{"compound": "LiSr3", "space_group": "Fm-3m", "method": "GGA-PBE", "remark": "doubtful: it includes the strain energy of another functional's geometry", "energy of mixing from Sr and Li in the Im-3m structure [meV/atom]": 75.70}